DFT results

| crystal | symmetry | system | method | remark | result |
|---|---|---|---|---|---|
| NiPd | R-3m | - | DFT-r2SCAN | - | net magnetic moment μ 0.6 μB/atom |
| rhodarsenide (Rh2As) | - | - | DFT-PBEsol | - | V/N 14 Å³/atom |
| Pd2Pt3(105) | I4/mmm | - | DFT-r2SCAN | - | surface energy σ 1.6 J/m² |
| Ti3GaC | Pm-3m | - | DFT-r2SCAN | - | crystal density 5.25 g/cm^3; E_hull (compound itself excluded from the hull) 54 meV atom⁻¹; cohesive energy (E_coh) 5.61 eV atom⁻¹; density of states at the Fermi level 0.56 per eV per atom |
| ZrV2N(001) | P4/nmm | - | DFT-r2SCAN | on (001), N next to Zr, H to N | energy of dissociatively adsorbed NH3 with adjacent fragments, using the r²SCAN functional 0.12 eV |
| Sr3Ag4Ga4 | Immm | - | DFT-r2SCAN | - | V/N 24 Å³/atom |
| AcAu4Zn6(11-21) | P-6m2 | - | DFT-r2SCAN | - | work function Φ 4.0 eV |
| Ti3NiZn2 | P4/mmm | - | r²SCAN+rVV10 | - | crystal density 6.30 g/cm^3; E_hull (compound itself excluded from the hull) 40 meV atom⁻¹; cohesive energy (E_coh) 4.11 eV atom⁻¹; density of states at the Fermi level 0.43 per eV per atom |
| Hf3TiN4 | R-3m | neutral vacancy on the N sublattice, N-rich chemical potentials | DFT-r2SCAN | - | ΔEf 3.3 eV |
| Ta3Ga2N(110) | P4132 | - | BEEF-vdW, on RPBE's structures | - | adsorption energy ΔE_H calculated with the BEEF-vdW functional -1.06 eV |
| MgCd2Se2S | Imm2 | - | r²SCAN+rVV10 | - | crystal density 4.62 g/cm^3; E_hull (compound itself excluded from the hull) 48 meV atom⁻¹; cohesive energy (E_coh) 3.16 eV atom⁻¹ |
| MnPd2 | Pnma | - | DFT-r2SCAN | - | degree of elongation of the equilibrium particle shape 1.01; particle flatness (Wulff model) 1.01; fraction of the Wulff shape covered by the predominant {hkl} family 31 %; weighted surface energy of the Wulff shape 1.633 J/m²; formation energy at a particle size of 5 nm -0.261 eV atom⁻¹; equilibrium morphology sphericity 0.94 |
| AgMg2InTe4 | I-42m | Si-for-Te substitution | r²SCAN+rVV10, against HSE06's band edges | - | donor energy level below the bottom of the conduction band 1.85 eV; defect acceptor level above the valence band edge 1.13 eV; depth of the defect's deepest level from the nearer band edge 0.93 eV; defect-related photoluminescence (PL) peak energy 0.88 eV; classical capture barrier 0.79 eV |
| MoF3 (molybdenum(III) fluoride) | R-3c | - | r²SCAN+rVV10 | - | compression modulus 36 GPa |
| C11b tungsten silicide | - | - | DFT-r2SCAN | - | smallest unscreened plasma frequency for any polarisation direction 2.62 eV; largest principal plasma frequency 2.95 eV; unscreened plasma frequency along a 2.62 eV; Drude plasma frequency for E ∥ b 2.62 eV; plasma frequency ωp along c 2.95 eV; √⟨v_F²⟩ 7.77 10⁵ m/s |
| AgCuIn2Sn2S8 | Imm2 | - | r²SCAN+rVV10 | - | net magnetic moment μ 0.0 μB/atom |